When KLiPt (space group #194) is calculated with r2SCAN, the ρ is 5.40 g/cc, the decomposition energy (negative if stable) is 303 meV per atom and the cohesive energy of the solid is 2.83 eV atom⁻¹. When Cs2SbCl6 (space group P4/mmm) is calculated with r2SCAN, the ρ is 3.42 g/cc, the decomposition energy (negative if stable) is -20 meV per atom and the cohesive energy of the solid is 2.92 eV atom⁻¹. When Cd3Fe(SO4)4 (space group #6) is calculated with PBEsol, the ρ is 4.47 g/cc. We ran r2SCAN on SrBeNBr (space group Cmce) and found that its ρ is 4.25 g/cc, its decomposition energy (negative if stable) is -1 meV per atom and its cohesive energy of the solid is 4.60 eV atom⁻¹. We ran r2SCAN on Rb3K2Au4Cl (space group #166) and found that its ρ is 5.96 g/cc and its cohesive energy of the solid is 2.56 eV atom⁻¹. We ran rev-vdW-DF2 on GeNCl (space group #31) and found that its ρ is 3.54 g/cc. When Y5Mg3H6 (space group #99) is calculated with r2SCAN, the ρ is 3.62 g/cc, the decomposition energy (negative if stable) is 13 meV per atom, the cohesive energy of the solid is 3.38 eV atom⁻¹ and the DOS at the Fermi level is 0.35 per eV per atom. As measured, AsI3 (hexagonal, R-3) has a density of 4.73 g/cm³ (298 K). We ran r2SCAN+D4 on arsenic(III) iodide (space group #173) and found that its ρ is 4.53 g/cc and its decomposition energy (negative if stable) is 27 meV per atom. When PtSnSe (space group #146) is calculated with PBE, the ρ is 10.12 g/cc, the decomposition energy (negative if stable) is -80 meV per atom and the cohesive energy of the solid is 4.34 eV atom⁻¹. When Cs2PtCl2F4 (space group #139) is calculated with r2SCAN+rVV10, the ρ is 5.17 g/cc, the decomposition energy (negative if stable) is 19 meV per atom and the cohesive energy of the solid is 3.68 eV atom⁻¹. When BaCa2F6 (space group #71) is calculated with r2SCAN, the ρ is 3.96 g/cc, the decomposition energy (negative if stable) is 55 meV per atom and the cohesive energy of the solid is 5.43 eV atom⁻¹. We ran r2SCAN+rVV10 on BaAu2SiS4 (space group #23) and found that its ρ is 5.95 g/cc and its cohesive energy of the solid is 4.35 eV atom⁻¹. When Hg3B4O8 (space group #2) is calculated with r2SCAN+rVV10, the ρ is 6.72 g/cc, the decomposition energy (negative if stable) is 31 meV per atom and the cohesive energy of the solid is 5.18 eV atom⁻¹. We ran r2SCAN on Cu7Be4Zn3 (space group #123) and found that its ρ is 7.45 g/cc, its decomposition energy (negative if stable) is 9 meV per atom, its cohesive energy of the solid is 3.46 eV atom⁻¹ and its DOS at the Fermi level is 0.24 per eV per atom. We ran r2SCAN on Rb3MnO3 (space group #2) and found that its ρ is 4.22 g/cc and its cohesive energy of the solid is 3.66 eV atom⁻¹. We ran r2SCAN+rVV10 on CsAu3Te2 (space group P-3m1) and found that its ρ is 8.14 g/cc and its cohesive energy of the solid is 3.25 eV atom⁻¹. We ran r2SCAN on ordered Mg0.5Zn0.5Te (space group #122) and found that its ρ is 4.60 g/cc, its decomposition energy (negative if stable) is 14 meV per atom and its cohesive energy of the solid is 2.73 eV atom⁻¹. We ran r2SCAN on LaOs2 (space group #194) and found that its ρ is 15.00 g/cc, its cohesive energy of the solid is 6.78 eV atom⁻¹ and its DOS at the Fermi level is 0.95 per eV per atom. We ran r2SCAN on Pr5Ru2O12 (space group C2/m) and found that its ρ is 6.44 g/cc and its decomposition energy (negative if stable) is -34 meV per atom. We ran r2SCAN+U on Rb2NiPtF6 (space group #123) and found that its ρ is 5.88 g/cc. We ran PBE on CsVCl6 (space group #15) and found that its ρ is 2.62 g/cc, its decomposition energy (negative if stable) is -3 meV per atom and its cohesive energy of the solid is 3.15 eV atom⁻¹. In experiments on CaMg2As2 (P-3m1), the density is 3.4 g/cm³ (Al2CaSi2 type, X-ray density). When CaMg2As2 (space group #164) is calculated with r2SCAN+rVV10, the ρ is 3.43 g/cc and the cohesive energy of the solid is 3.53 eV atom⁻¹. We ran r2SCAN on Co2Ni2Be3Si (space group #166) and found that its ρ is 6.67 g/cc, its decomposition energy (negative if stable) is 17 meV per atom, its cohesive energy of the solid is 4.81 eV atom⁻¹ and its DOS at the Fermi level is 0.38 per eV per atom. When Ba2SbBr (space group #166) is calculated with r2SCAN+rVV10, the ρ is 4.76 g/cc and the cohesive energy of the solid is 3.98 eV atom⁻¹. When VW2C3 (space group #166) is calculated with r2SCAN, the ρ is 12.72 g/cc, the decomposition energy (negative if stable) is 55 meV per atom, the cohesive energy of the solid is 7.51 eV atom⁻¹ and the DOS at the Fermi level is 0.32 per eV per atom. When Eu8Cl15F (space group #11) is calculated with r2SCAN+rVV10, the ρ is 5.15 g/cc, the decomposition energy (negative if stable) is 13 meV per atom and the cohesive energy of the solid is 4.57 eV atom⁻¹. When Sr2CdTeO6 (space group P21/c) is calculated with r2SCAN, the ρ is 6.16 g/cc, the decomposition energy (negative if stable) is -31 meV per atom and the cohesive energy of the solid is 4.57 eV atom⁻¹. When Mn7O8(AsO4) (space group #216) is calculated with r2SCAN+U, the ρ is 4.90 g/cc, the decomposition energy (negative if stable) is 53 meV per atom and the DOS at the Fermi level is 0.23 per eV per atom. When RbMn2I5 (space group #5) is calculated with r2SCAN, the ρ is 3.92 g/cc, the decomposition energy (negative if stable) is 32 meV per atom and the cohesive energy of the solid is 2.72 eV atom⁻¹. When Li2CoMn3O8 (space group #160) is calculated with r2SCAN, the ρ is 4.54 g/cc, the decomposition energy (negative if stable) is 23 meV per atom and the cohesive energy of the solid is 4.89 eV atom⁻¹. When NpPdPb (space group #194) is calculated with PBE, the ρ is 13.85 g/cc, the decomposition energy (negative if stable) is 22 meV per atom, the cohesive energy of the solid is 4.13 eV atom⁻¹ and the DOS at the Fermi level is 1.93 per eV per atom. We ran r2SCAN on W2Ni2BeB (space group #31) and found that its ρ is 13.22 g/cc, its decomposition energy (negative if stable) is 64 meV per atom, its cohesive energy of the solid is 6.16 eV atom⁻¹ and its DOS at the Fermi level is 0.46 per eV per atom.